Q: What does PBE give for ScAlO3 (C2/m) (on the lattice of GaAlO3)?
A: The nearest-neighbor distance averaged over all atoms is 1.888 Å and the mean Sc-site bond distance (CN = 4) is 1.949 Å.

Q: What does MACE-MPA-0 (machine-learned potential) give for LaYO3 (P-3m1) (under biaxial strain of -0.5% in the (10-10) plane)?
A: The softest optical mode frequency at q = 0 (negative if unstable) is 67.93 cm^-1.